With GGA-PBEsol, we obtain for a neutral Cr monovacancy (V_Cr) in CrCu₇ (Fm-3m) (copper-rich, 32 atoms/cell) a defect formation energy of 1.39 eV.
Calculations on a neutral Pd-on-Mg antisite (Pd_Mg) in MgTi₂Pd₄Zn (R-3m) (32 atoms per supercell, pure elements as reference) with N12 (remark: doubtful: it includes the strain energy of another functional's geometry) yield a defect formation energy of 0.25 eV.
Calculations on a neutral In monovacancy (V_In) in Nb₅In (P4/mmm) (indium-rich, 24 atoms/cell) with mBEEF (remark: doubtful: it includes the strain energy of another functional's geometry) yield a defect formation energy of 2.80 eV.
With GGA-PBEsol, we obtain for a neutral Ar interstitial (Arᵢ) in CsNa₂Bi (R-3m) (32 atoms per supercell, pure elements as reference) a defect formation energy of 0.52 eV.
With HSE06+D3(BJ), we obtain for a neutral Zr-on-Pt antisite (Zr_Pt) (next to 3 Se and 3 Te) in ZrPt₂Se₄Te₂ (P3m1) (36 atoms per supercell, pure elements as reference) (remark: doubtful: it includes the strain energy of another functional's geometry) a defect formation energy of -1.74 eV.
Calculations on a neutral Se vacancy (site 2 of 4) in HfZr2TaSe8 (P2/m) (24-atom cell, from the pure elements) with HSE (remark: doubtful: it includes the strain energy of another functional's geometry) yield a defect formation energy of 3.46 eV.
With DFT-LDA, we obtain for a neutral Ag monovacancy (V_Ag) in Y₃Ag₂Si₄ (C2/m) (27 atoms per supercell, pure elements as reference) (remark: doubtful: it includes the strain energy of another functional's geometry) a defect formation energy of 1.33 eV.
Calculations on a neutral Ge monovacancy (V_Ge) (site 5 of 11) in Ge₁₁SiC₄ (Pm) (48 atoms per supercell, pure elements as reference) with AM05 (remark: doubtful: it includes the strain energy of another functional's geometry) yield a defect formation energy of -0.14 eV.
Calculations on a neutral Cu monovacancy (V_Cu) in Cu₂TeBr₆ (R-3) (36 atoms per supercell, pure elements as reference) with r2SCAN+D4 yield a defect formation energy of 0.36 eV.
With SCAN+rVV10, we obtain for a neutral Mg monovacancy (V_Mg) in LiMgCl₂Br (P2₁/m) (30 atoms per supercell, pure elements as reference) (remark: doubtful: it includes the strain energy of another functional's geometry) a defect formation energy of 7.47 eV.
Calculations on a neutral Sn vacancy (site 2 of 2) in MgZnSn3O8 (Cm) (26-atom cell, from the pure elements) with HSE (remark: doubtful: it includes the strain energy of another functional's geometry) yield a defect formation energy of 11.30 eV.
Calculations on a neutral Mo-on-Ti antisite (Mo_Ti) in TiMoCN (P6₃mc) (32 atoms per supercell, pure elements as reference) with SevenNet-l3i5 (machine-learned potential) yield a defect formation energy of 0.99 eV.
Calculations on neutral interstitial Nb (Nbᵢ) in Nb₅Ga₂Sb (I4/mcm) (32 atoms per supercell, pure elements as reference) with r²SCAN yield a defect formation energy of 4.94 eV.
Calculations on a neutral W monovacancy (V_W) (site 2 of 2) in TiNbW₂N₄ (Amm2) (24 atoms per supercell, pure elements as reference) with GGA-PBEsol yield a defect formation energy of 0.77 eV.
With r2SCAN+D3(BJ), we obtain for a neutral Sn-on-Au antisite (Sn_Au) in AuSnSb (P3m1) (27 atoms per supercell, pure elements as reference) (remark: doubtful: it includes the strain energy of another functional's geometry) a defect formation energy of 0.42 eV.
With HSE, we obtain for a neutral La monovacancy (V_La) (12-fold site) in La₂Ni₃Ga₂ (P2₁/m) (28 atoms per supercell, pure elements as reference) (remark: doubtful: it includes the strain energy of another functional's geometry) a defect formation energy of 2.92 eV.
With r2SCAN+D4, we obtain for a neutral Ag vacancy (site 4 of 6) in Ag15In4Sb (P4/mmm) (40-atom cell, from the pure elements) a defect formation energy of 0.76 eV.
With GGA-PBEsol, we obtain for a neutral K-on-Rb antisite (site 1 of 2) in Rb2KTlI4 (P2/m) (32-atom cell, from the pure elements) a defect formation energy of 0.05 eV.
With GGA-PBEsol, we obtain for a neutral Al monovacancy (V_Al) in Ti₄Fe₅Al (P4/mmm) (40 atoms per supercell, pure elements as reference) a defect formation energy of 4.66 eV.
With r2SCAN+rVV10, we obtain for a neutral La monovacancy (V_La) (8-fold site) in La₃Sn₄Bi (I4/mcm) (32 atoms per supercell, pure elements as reference) (remark: doubtful: it includes the strain energy of another functional's geometry) a defect formation energy of 2.80 eV.
With PET-OMat-S (machine-learned potential), we obtain for a neutral N interstitial (Nᵢ) in Nb₈Mn (I4/mmm) (manganese-rich, 27 atoms/cell) a defect formation energy of -2.10 eV.
Calculations on a neutral Ga-on-Sn antisite (Ga_Sn) (site 2 of 2) in Pd₉GaSn₂ (I4mm) (24 atoms per supercell, pure elements as reference) with AM05 (remark: doubtful: it includes the strain energy of another functional's geometry) yield a defect formation energy of 0.11 eV.
Calculations on a neutral O interstitial (Oᵢ) in Pt₃Ni₅GeSi₃ (Pm) (24 atoms per supercell, pure elements as reference) with r2SCAN+rVV10 yield a defect formation energy of 0.80 eV.
With DFT-LDA, we obtain for a neutral S monovacancy (V_S) in Ba₃In₂O₄S₂ (I4/mmm) (33 atoms per supercell, pure elements as reference) (remark: doubtful: it includes the strain energy of another functional's geometry) a defect formation energy of 2.59 eV.